DFT results

Formula; Space group; Functional; Remark; Formation energy [eV per atom]
In₂Al₂NSb₃; No. 25; PBEsol; -; 0.04
In2Ge2O7; Fd-3m; rev-vdW-DF2; doubtful: it includes the strain energy of another functional's geometry; -1.77
MoSnS4; I-4; r2SCAN; -; -0.41
L12 Ni3Co; Pm-3m; PBEsol; -; 0.01
Ag₂AuAsSe₄; No. 82; r2SCAN+D3(BJ); -; -0.01
BaGaAs; P3m1; MS2; -; -0.75
ordered Hf₀.₇₅Zr₀.₂₅O₂; No. 6; r2SCAN; -; -3.68
Co₂FePb; No. 225; SevenNet-0 (machine-learned potential); -; 0.32
LaInN; No. 129; r2SCAN+rVV10; -; -0.79
Nb₂W₂CN₃; No. 25; HSE06; -; -0.54
RhRu₂Al₃; No. 123; vdW-DF-C09; -; -0.77
LiHfPtAl; No. 216; MACE-MPA-0 (machine-learned potential); -; -0.86
Ba6ZrSe5S3; Fmm2; PBEsol; -; -1.95
AgCdIrH₆; No. 216; r2SCAN; -; -0.01
LaPdZn₂Si; No. 44; LDA; -; -0.63
CaAl2Se4; I422; rVV10; doubtful: it includes the strain energy of another functional's geometry; -1.20